Hg-Ir-Cu compound Hg2IrCu3 (#166) by HSE06 hybrid DFT => calculated band gap 0.00 eV
L11 PtPd by MACE-MPA-0 (machine-learned potential) => lowest zone-center optical phonon frequency (negative if imaginary) 91.86 1/cm
GaB2P2Sb (#156) by r2SCAN meta-GGA => conduction-band effective mass 0.33 m_0
CsRbO2 (C2221) by r²SCAN+D3(BJ)-ATM => volume per atom 23.9 Å³/atom
Ag-Pd-Sn compound Ag2PdSn (#38), in the Ag2InSn lattice by DFT (PBEsol) => average nearest-neighbor distance ⟨dNN⟩ 2.753 Å, ⟨dNN⟩ (Pd site, 7-fold coordination) 2.950 Å
AgAl2AsTe2 (#119) by HSE06 hybrid DFT => calculated band gap 1.67 eV
Sr2TeH2 (#139) by DFT-LDA => calculated min. direct gap 1.717 eV
Ag-Cu compound Ag2Cu3 (#12) by r2SCAN meta-GGA => ρ(300 K) 2.3 μΩ-cm